With PBEsol, we obtain for MgCoO2 in Pmn21 ((010)-plane biaxial strain: +1%) a longest O–neighbour distance in the first coordination sphere of 1.979 angstrom and a lattice strain perpendicular to the (010) planes of -1.155 %.
With r2SCAN, we obtain for Zn2As2O7 in C2/m ((010)-plane biaxial strain: -1%) a longest O–neighbour distance in the first coordination sphere of 1.714 angstrom and a lattice strain perpendicular to the (010) planes of 1.217 %.
With PBEsol, we obtain for AlTaO4 in Cmmm a longest O–neighbour distance in the first coordination sphere of 1.986 angstrom.
Calculations on Cu2InAlO4 in P2/m ((001)-plane biaxial strain: -2.4%) with PBE yield a longest O–neighbour distance in the first coordination sphere of 2.177 angstrom and a lattice strain perpendicular to the (001) planes of 1.139 %.
With PBEsol, we obtain for ZnSiO3 in Imm2 (+2% biaxial strain in the (010) plane) a longest O–neighbour distance in the first coordination sphere of 2.033 angstrom and a lattice strain perpendicular to the (010) planes of -1.289 %.
Calculations on Si3GeO8 in Pmmm (+1% [100] uniaxial strain) with r2SCAN yield a longest O–neighbour distance in the first coordination sphere of 1.881 angstrom and a mean transverse strain ε_trans of -0.300 %.
With PBEsol, we obtain for Bi4PO4I in C2/m ((001)-plane biaxial strain: +1.5%) a longest O–neighbour distance in the first coordination sphere of 2.433 angstrom and a lattice strain perpendicular to the (001) planes of -1.121 %.
Calculations on WNb2VO8 in Pm (+1.5% uniaxial strain along [100]) with PBEsol yield a longest O–neighbour distance in the first coordination sphere of 2.070 angstrom and a mean transverse strain ε_trans of -0.616 %.
Calculations on theta-Al2O3 ((001)-plane biaxial strain: -3%) with PBEsol yield a longest O–neighbour distance in the first coordination sphere of 1.947 angstrom and a lattice strain perpendicular to the (001) planes of 2.042 %.
With PBEsol, we obtain for Bi2O3 in Fdd2 ((010)-plane biaxial strain: +2%) a longest O–neighbour distance in the first coordination sphere of 2.272 angstrom and a lattice strain perpendicular to the (010) planes of -1.432 %.
With PBE, we obtain for TiVP4O14 in P1 ((001)-plane biaxial strain: +1%) a longest O–neighbour distance in the first coordination sphere of 1.627 angstrom and a lattice strain perpendicular to the (001) planes of -1.049 %.
With PBE, we obtain for Ge2N2O in Cmc21 (+0.5% biaxial strain in the (001) plane) a longest O–neighbour distance in the first coordination sphere of 1.794 angstrom and a lattice strain perpendicular to the (001) planes of -0.059 %.